Computed values

Calculations on Cd4BeTe5 (I-4, no. 82) with r2SCAN+rVV10 yield a first-order pressure coefficient of the electronic gap of 79.7 meV/GPa, a calculated dE_g/d ln V of -3.65 eV, a calculated dE_g^dir/d ln V of -3.65 eV and a bulk modulus of elasticity of 45.7 GPa.

With r2SCAN meta-GGA, we obtain for BaSbF5 (Pbcm, no. 57) a first-order pressure coefficient of the electronic gap of -10.3 meV/GPa, a calculated dE_g/d ln V of 0.31 eV, a calculated dE_g^dir/d ln V of -0.61 eV and a bulk modulus of elasticity of 29.9 GPa.

Calculations on LaSb3Te6 (P21/m, no. 11) with r2SCAN+rVV10 yield a first-order pressure coefficient of the electronic gap of -19.3 meV/GPa, a calculated dE_g/d ln V of 0.54 eV, a calculated dE_g^dir/d ln V of -0.25 eV and a bulk modulus of elasticity of 28.0 GPa.

Calculations on Ca2CuF6 (Cmce, no. 64) with r2SCAN meta-GGA yield a first-order pressure coefficient of the electronic gap of -2.1 meV/GPa, a calculated dE_g/d ln V of 0.18 eV, a calculated dE_g^dir/d ln V of 0.13 eV, a d ln M/d ln V of 0.05 and a bulk modulus of elasticity of 85.5 GPa.

Calculations on ordered Hg0.2Cd0.8Se (R3m, no. 160) with r2SCAN+rVV10 yield a first-order pressure coefficient of the electronic gap of 32.9 meV/GPa, a calculated dE_g/d ln V of -1.78 eV, a calculated dE_g^dir/d ln V of -1.78 eV and a bulk modulus of elasticity of 53.9 GPa.

With r2SCAN+rVV10, we obtain for AuNbF10 (P-1, no. 2) a first-order pressure coefficient of the electronic gap of -21.7 meV/GPa, a calculated dE_g/d ln V of 0.30 eV, a calculated dE_g^dir/d ln V of 0.25 eV and a bulk modulus of elasticity of 13.9 GPa.

Calculations on K2(HF)4(HF2)F (P21/c, no. 14) with r2SCAN meta-GGA yield a first-order pressure coefficient of the electronic gap of 177 meV/GPa, a calculated dE_g/d ln V of -3.60 eV, a calculated dE_g^dir/d ln V of -3.65 eV and a bulk modulus of elasticity of 20.4 GPa.

With r2SCAN meta-GGA, we obtain for SrTe2O5 (P21/c, no. 14) a first-order pressure coefficient of the electronic gap of -76.9 meV/GPa, a calculated dE_g/d ln V of 1.80 eV, a calculated dE_g^dir/d ln V of 1.80 eV and a bulk modulus of elasticity of 23.4 GPa.

Calculations on Sm(NO3)3·6H2O (P-1, no. 2) with r2SCAN+rVV10 (remark: 4f levels left out) yield a first-order pressure coefficient of the electronic gap of 4.2 meV/GPa, a calculated dE_g/d ln V of -0.08 eV, a calculated dE_g^dir/d ln V of -0.08 eV and a bulk modulus of elasticity of 19.9 GPa.

Calculations on Nb2Co2AlSb (I-42d) with r2SCAN meta-GGA yield a first-order pressure coefficient of the electronic gap of -0.5 meV/GPa, a calculated dE_g/d ln V of 0.09 eV, a calculated dE_g^dir/d ln V of 0.05 eV and a bulk modulus of elasticity of 173 GPa.

With r2SCAN+rVV10, we obtain for CH8BLiN2O (C2/c, no. 15) a first-order pressure coefficient of the electronic gap of -153 meV/GPa, a calculated dE_g/d ln V of 1.94 eV, a calculated dE_g^dir/d ln V of 2.24 eV and a bulk modulus of elasticity of 12.7 GPa.

With r2SCAN meta-GGA, we obtain for MgAl(HPO4)(PO4)·2H2O (P21) a first-order pressure coefficient of the electronic gap of 96.7 meV/GPa, a calculated dE_g/d ln V of -4.10 eV, a calculated dE_g^dir/d ln V of -3.59 eV and a bulk modulus of elasticity of 42.4 GPa.